DFT results

* KNa2BN2 in I4/mmm: r²SCAN with the gap of HSE06, with independent particles film extinction coefficient at 532 nm 0.00, film n at 532 nm 1.80
* CuBC4N4 in P-43m: rev-vdW-DF2 net magnetization 0.00 μB per atom
* AgMg2GaS4 in I-42m, (101) surface: r²SCAN+rVV10 E_surf 0.77 J m-2
* TiTc2Sb in No. 225: r²SCAN+rVV10 middle principal plasma frequency normalised by the highest 1, solar absorption efficiency of a flat surface 50 %, daylight transmittance at a film thickness of 10 nm 14 %, plasmonic FOM (−Re ε/Im ε) at 633 nm 0.00, reflectance at 633 nm 50 %, reflectivity difference ΔR between polarisations at λ = 633 nm 0 points
* Mg2Zn3Se5 in No. 5, temperature: 300, grain: 20: r2SCAN highest principal lattice thermal conductivity (LTC) at room temperature from an r2SCAN phonon BTE calculation 13.52 W m-1 K-1, isotope-pure κph at room temperature, averaged over directions (BTE, r2SCAN) 12.70 W m-1 K-1, four-phonon scattering fraction for heat-carrying modes at room temperature from the Boltzmann transport equation with r2SCAN 13.2 %, phonon mean free path at 50% cumulative lattice thermal conductivity at room temperature (BTE, r2SCAN) 171.5 nm, lattice thermal conductivity along the a axis at room temperature from the Boltzmann transport equation with r2SCAN 11.44 W m-1 K-1, lattice contribution to the thermal conductivity along b at room temperature (Boltzmann transport, r2SCAN meta-GGA) 11.76 W m-1 K-1
* Al2MoO6 in P42/mnm: Boltzmann equation in r²SCAN off-diagonal share of the lattice thermal conductivity at room temperature from r2SCAN Boltzmann transport 6.84 %, anisotropy factor κ_lat(max)/κ_lat(min) at room temperature from the BTE with the r2SCAN meta-GGA 1.23, minimum principal component of κph(300 K) from the BTE at the r²SCAN level 9.79 W m-1 K-1, average frequency-normalised phonon broadening at room temperature at the r2SCAN level 2.1 %, isotropic average of the lattice thermal conductivity tensor at room temperature (Boltzmann transport, r2SCAN meta-GGA) 11.29 W m-1 K-1
* Ca4In2N in No. 141: anisotropic Eliashberg theory in r²SCAN Tc (anisotropic Eliashberg, r2SCAN) 0.0 K
* Sc2OsSn in No. 123: r2SCAN (remark: with spin-orbit coupling) energy relative to competing phases 60 meV atom⁻¹
* Co3Ni in No. 194: r²SCAN+DMFT at 600 K with a fixed double counting reflectivity at 5000 nm (DMFT) 92 %
* Sn4GeTe4Se in No. 160: r2SCAN net magnetization 0.00 μB per atom
* hexagonal close-packed Li: r2SCAN formation energy per atom 0.00 eV/atom
* K3I2Br in No. 164: r2SCAN splitting between the lowest and next conduction bands at the conduction band minimum 1.49 eV, minimum energy spacing between the highest and second-highest valence bands near the band edge 0.00 eV, minimum eigenvalue of the hole effective-mass tensor 1.91 m0, hole effective mass in the heaviest direction 39.19 m0, splitting between the spin-up and spin-down valence band maxima 0.00 eV, splitting between the top two valence bands at the VBM 0.00 eV